- α-cristobalite SiO2(101) at a hydroxyl coverage of 4.9 nm⁻² (one OH per silanol Si), reaction O-SiH2(NHtBu)* + MeOH → O-SiH2(OMe)* + tBuNH2 (co-reactant's ligand exchange; following O-H* + SiH2(NHtBu)2 → O-SiH2(NHtBu)* + tBuNH2; the grafted Si is bonded to one O of the surface), in-plane supercell area of 1.63 nm²: RPBE//r²SCAN+rVV10 (remark: not checked against measurements) adsorption energy before reaction (negative if bound) -0.31 eV, reaction energy (from the separated reactants to the separated products) -0.48 eV, reaction energy (from the separated reactants to the separated products, at the best site found) -0.49 eV
- H-terminated Si(111) (one H per surface Si atom), etch step H(g) → H (on the site's neighbour Si), with none of the surface's bonds parted (the first reaction of H• near the Ge-Si back bond of (*Si)GeH2(OH)), simulation cell of 1.15 nm²: HSE06-D3(BJ)//r²SCAN+rVV10 with a ωB97M-V cluster correction (remark: not checked against measurements) adsorption energy before reaction (negative if bound) -0.02 eV, reaction energy (from the separated reactants to the product) -0.43 eV